DFT results

Q: What does transition-state theory on optB88-vdW//r2SCAN+rVV10 give for the reaction O-[C3H9Si]* + InCp → O-In* + [C3H9Si]C5H5 (InCp = (cyclopentadienyl)indium) at a full inhibitor layer of (dimethylamino)trimethylsilane (bound by SiMe3(NMe2) + H* → SiC3H9* + C2H7N; 2.8 per nm²), less one molecule per cell, on OH-terminated amorphous SiO2 (4.1 OH nm⁻²) (supercell area 1.45 nm², p_gas = 10 Pa) (remark: not checked against measurements; one patch of a glass that a learned potential made; the slab has a lower form; with estimated vibrations)?
A: The lg(r_net / s⁻¹) per site, competing pathways excluded, T = 150 °C is -21.4, the lg(r_net / s⁻¹) per site, competing pathways excluded, T = 250 °C is -17.2 and the lg(r_net / s⁻¹) per site, competing pathways excluded, T = 350 °C is -14.3.